Calculated properties

According to RPBE on rescaled rev-vdW-DF2 geometries, a layer of atomic N on the Pt(111) surface (4.2 × 10¹⁴ N atoms/cm²) (remark: the same calculation in rev-vdW-DF2 missed its lab check on pure metals; metastable, as a structure with two adatoms bonded lies lower) has a mean adsorption energy per N atom (N taken from gaseous NH3 minus 3/2 H2, negative if exothermic) of 1.54 eV.